{"compound": "triclinic Cd4ZnSe4S", "space_group": "P1", "method": "DFT-HSE06", "formation energy referenced to the I-4 phases of Cd4ZnS5 and Cd4ZnSe5 [meV/atom]": 2.336}